{"compound": "Ru/Mo(100) (bcc) with one Ru adatom per cell", "system": "lateral cell area of 159 Å²", "method": "LAK + Boltzmann transport", "remark": "the same calculation in r2SCAN missed its lab check; the bare face reconstructs in this cell", "diffuse scattering fraction 1 - p (0 for specular scattering)": 0.749, "thickness-normalized surface resistivity contribution, Δρ·t per surface, thick film [μΩ cm nm]": 10.07, "σ_diff per defect [Å²]": 18.3, "resistivity-thickness product increment from surface defects, per unit areal density (1 nm⁻²), referenced to the clean surface [μΩ cm nm]": 2.46}
{"compound": "fcc Ir(111) under a thin melt-quenched Ta layer", "system": "layer of 26 atoms per nm², mean of 2 samples, 102 Å² surface cell", "method": "r²SCAN + Boltzmann transport", "remark": "this method missed its lab check; a learned potential made the layer; so thin a layer can crystallize, which makes the result depend on the cell", "diffuse scattering fraction 1 - p (0 for specular scattering)": 0.734, "thickness-normalized surface resistivity contribution, Δρ·t per surface, thick film [μΩ cm nm]": 4.31}
{"compound": "Si-terminated MnP-type PtSi(001) with a flat, clean surface", "system": "cut with its top layer 0.98 Å above the next (Si) layer, primitive surface cell", "method": "r²SCAN + Boltzmann transport", "remark": "this method missed its lab check on pure metals", "diffuse scattering fraction 1 - p (0 for specular scattering)": 0.200, "Δρ·d per surface, thick-film limit, averaged over current directions [μΩ cm nm]": 4.96, "Δρ·d per surface, thick-film limit, I ∥ [010] [μΩ cm nm]": 7.87, "Δρ·d per surface, thick-film limit, I ∥ [100] [μΩ cm nm]": 2.04, "complement of the specularity parameter, 1 - p, before structural relaxation (0 for specular scattering)": 0.149, "excess resistivity × film thickness per surface, thick-film limit, assuming completely diffuse surface scattering [μΩ cm nm]": 24.80}
{"compound": "fcc Ir(331) slab with a clean, flat surface", "system": "primitive surface unit cell", "method": "PBEsol+SOC + Boltzmann transport", "remark": "the same calculation in r2SCAN missed its lab check", "diffuse scattering fraction 1 - p (0 for specular scattering)": 0.778, "Δρ·d per surface, thick-film limit, averaged over current directions [μΩ cm nm]": 5.51, "Δρ·d per surface, thick-film limit, I ∥ [1-10] [μΩ cm nm]": 3.42, "Δρ·d per surface, thick-film limit, I ∥ [11-6] [μΩ cm nm]": 7.60, "complement of the specularity parameter, 1 - p, before structural relaxation (0 for specular scattering)": 0.719, "excess resistivity × film thickness per surface, thick-film limit, assuming completely diffuse surface scattering [μΩ cm nm]": 7.08}